## orthorhombic Zn$_3$TeSe$_2$ (Imm2), wavelength: 580, thickness: 500, diameter: 5, bias: 0, gap: HSE06, bands: semilocal
HSE06, with r2SCAN's spin-orbit correction results
computed band gap in the photodiode: 1.86 eV

## monoclinic Cd$_2$Ge$_3$O$_8$ (C2/m)
HSE06, with r2SCAN's spin-orbit correction results
computed band gap in the photodiode: 3.60 eV

## rhombohedral BaPt(BO$_3$)$_2$ (R$\bar{3}$)
HSE06, with r2SCAN's spin-orbit correction results
computed band gap in the photodiode: 3.87 eV

## smirnite (Bi$_2$O$_2$(TeO$_3$))
HSE06, with r2SCAN's spin-orbit correction results
computed band gap in the photodiode: 3.24 eV

## příbramite (CuSbSe$_2$) (Pnma)
HSE06, with r2SCAN's spin-orbit correction results
computed band gap in the photodiode: 1.17 eV

## tetragonal Al$_2$MoO$_6$ (P4$_2$/mnm)
HSE06, with r2SCAN's spin-orbit correction results
computed band gap in the photodiode: 2.21 eV

## trigonal LaPtBr (P$\bar{3}$m1), wavelength: 530, thickness: 600, diameter: 10, bias: 0.5, gap: HSE06, bands: hse06
HSE06, with r2SCAN's spin-orbit correction results
computed band gap in the photodiode: 1.48 eV

## monoclinic AsIO$_5$ (C2/c), wavelength: 248, thickness: 2000, diameter: 80, bias: 5, gap: HSE06, bands: semilocal
HSE06, with r2SCAN's spin-orbit correction results
computed band gap in the photodiode: 3.04 eV